Compound & Symmetry & Functional & GH [GPa] & E_Hill [GPa] & C11 [GPa] & C12 [GPa] & C13 [GPa] & C33 [GPa] & measured \\
\hline
rhombohedral antimony & R-3m & PET-OMAD-S (machine-learned potential) & 25.07 & 61.78 & 82.65 & 25.00 & 23.49 & 48.48 & shear modulus = 20 GPa (trigonal), Young's modulus = 78 GPa (293 K), C11 = 101.3 GPa (single crystal, 295 K), C12 = 30.9 GPa (single crystal, 298 K), C13 = 26.4 GPa (single crystal, 298 K), C33 = 45 GPa (single crystal, 295 K) \\